Calculated properties

1. Sc₂Se₂Te [Immm], +0.5% isotropic strain within the (001) plane: r²SCAN0 calculated band gap 2.38 eV
2. CoPt2Zn [P4mm]: MACE-MPA-0 (machine-learned potential) shear modulus (Hill average) 68.23 GPa, Young's modulus (Hill average) 182.8 GPa, elastic constant C11 320.3 GPa, elastic constant C12 107.8 GPa, elastic constant C13 167.5 GPa, elastic constant C33 204.3 GPa
3. chalcopyrite-type CuN₂P: r2SCAN electron effective mass 0.41 electron masses
4. B₆ScTi₂ [P6/mmm]: SevenNet-l3i5 (machine-learned potential) formation energy -1.01 eV per atom
5. Pb₂SnO₄ (lead-tin yellow type I) [I4/mmm]: HSE06 (remark: doubtful: two programs disagree under PBEsol) mean distance to the nearest neighbour 2.148 Å, lattice constant c 12.75 Å
6. AgCrTi₂ [P4/mmm]: PBEsol volume 15.0 Å³ per atom
7. CoPd₄Zn [P4/mmm]: rVV10 volume 14.7 Å³ per atom
8. K2NiF4-type barium orthostannate: PBEsol shear modulus (Hill average) 54.57 GPa, Young's modulus (Hill average) 140.4 GPa, elastic constant C11 194.9 GPa, elastic constant C12 53.21 GPa, elastic constant C13 72.21 GPa
9. Fe₃MnTe₄ [P-42m]: SevenNet-0 (machine-learned potential) volume 27.0 Å³ per atom
10. Ti3Co2PtSi3 [Cm]: PBEsol density of states within about 0.2 eV of the Fermi level 0.698 states/eV per atom
11. Pt₃ReS₈ [C2/m]: rev-vdW-DF2 formation energy -0.41 eV per atom
12. Au2ZnGeSe4 [Pmn21]: HSE06 formation energy -0.30 eV per atom
13. CoFeTiV [F-43m]: MACE-MPA-0 (machine-learned potential) formation energy -0.24 eV per atom
14. CoAg2Cu [P4/mmm]: SevenNet-0 (machine-learned potential) lowest optical phonon at the zone centre (negative if imaginary) 62.99 cm⁻¹
15. ordered Ba₀.₅Ca₀.₅SnO₃ [P4/mmm]: r2SCAN (remark: doubtful) hole mass (harmonic mean over directions) 1.039 m_e
16. CdPb₆STe₆ [R3m]: WC (remark: doubtful: it includes the strain energy of another functional's geometry) formation energy -0.41 eV per atom
17. Ba6SbP5 [P31m]: BLYP electron effective mass 0.34 electron masses
18. VNi [P4/nmm]: PBEsol volume 11.6 Å³ per atom
19. CoIr₆Si₇ [P4/mmm]: PBEsol (remark: without LO-TO splitting) highest zone-center phonon 448 cm⁻¹
20. RbNaIrF6 [P312]: PBEsol lattice constant a 5.736 Å, lattice constant c 5.839 Å, density 4.139 g/cm³, mean distance to the nearest neighbour 2.082 Å
21. CoFe₅Ni [R3m], (10-10) plane strained biaxially by +4.5%, remaining dimensions unchanged: PBEsol (remark: doubtful: the cells may be in different spin or electronic states, so their differences needn't come from the stated change) density of states within about 0.2 eV of the Fermi level 1.331 states/eV per atom, spin polarisation near the Fermi level -25.69 %, largest spin moment on one atom 2.390 μB, energy relative to the unstrained cell 48.42 meV/atom, mean in-plane stress, positive in tension 10.91 GPa
22. C₂H₆Br₅SeTa [Cmc2₁], (100) plane strained biaxially by +1.6%, remaining dimensions unchanged: rVV10 calculated smallest direct gap 1.885 eV
23. Pt₂SSe₅Sn [P3m1], +3% isotropic strain within the (0001) plane: HSE06+D3(BJ) density of states within about 0.2 eV of the Fermi level 0.071 states/eV per atom
24. BiLaOPt [P4/nmm]: MACE-MPA-0 (machine-learned potential) (remark: doubtful: it relaxed to a cell whose proportions differ from the given one's by over 8%) volume 21.8 Å³ per atom